DFT results

Formula, Symmetry, Case, Method, Remark, Result
α-quartz SiO₂, P3₂21, "N dopant on an O site, charge +1, spin 1, about C1 symmetry, nucleus: O with 2 Si at 1.58 to 1.63 Å, 2.66 Å from the atom with the most spin", DD-PBE0 on HSE06 geometries, "HSE06, which gave the structure, may spread the hole too far", "isotropic hyperfine interaction with the oxygen-17 nucleus -3.59 MHz; oxygen-17 anisotropic hyperfine constant b, defined by A∥ = a + 2b -1.93 MHz; ¹⁷O quadrupole coupling constant -5.19 MHz; spin density integrated over the atom's Voronoi cell 0.020 electrons"
monoclinic HfO₂, P2₁/c, "Si dopant on a Hf site, charge +1, spin 1/2, about C1 symmetry, nucleus: O with 1 Si at 1.79 Å and 2 Hf at 2.39 to 2.51 Å, 2.19 Å from the atom with the most spin", DFT-HSE06, -, "isotropic hyperfine interaction with the oxygen-17 nucleus -60.7 MHz; oxygen-17 anisotropic hyperfine constant b, defined by A∥ = a + 2b -73.2 MHz; ¹⁷O quadrupole coupling constant 7.44 MHz; nuclear quadrupole coupling asymmetry η 0.58; spin density integrated over the atom's Voronoi cell 0.451 electrons; s-orbital spin population in the atom's PAW sphere 0.011 electrons"